r2SCAN+rVV10 run on SrIn2I4 (No. 12), -0.8% biaxial strain in the (010) plane finished: strain energy E_s = 0.344 meV per atom, avg. in-plane stress (+ = tension) = -0.166 GPa
GFN1-xTB (tight binding) run on Al4P3Sb (No. 38), +1% uniaxial strain along [100] finished: strain energy E_s = 0.638 meV per atom, tension-positive uniaxial stress = 0.916 GPa
EAM (force field) run on Ti2WNi (Fm-3m), +1% uniaxial strain along [001] finished: strain energy E_s = 0.263 meV per atom, tension-positive uniaxial stress = 0.530 GPa
DFT-PBEsol run on L12 Pd3Sn, +3.6% biaxial strain in the (001) plane finished: strain energy E_s = 22.75 meV per atom, avg. in-plane stress (+ = tension) = 6.357 GPa
DFT-PBEsol run on ZnTiO3 (Cmc21), +1.5% uniaxial strain along [010] finished: strain energy E_s = 1.140 meV per atom, tension-positive uniaxial stress = 2.314 GPa
MACE-MPA-0 (machine-learned potential) run on LaCo3Pd2 (No. 65), -3% uniaxial strain along [010] finished: strain energy E_s = 5.817 meV per atom, tension-positive uniaxial stress = -3.748 GPa
PBEsol+D3(BJ) run on KHI2 (No. 140), +3% biaxial strain in the (001) plane finished: strain energy E_s = 5.237 meV per atom, avg. in-plane stress (+ = tension) = 0.967 GPa
DFT-PBEsol run on RaMgPH (No. 156), -0.5% biaxial strain in the (0001) plane finished: strain energy E_s = 0.412 meV per atom, avg. in-plane stress (+ = tension) = -0.565 GPa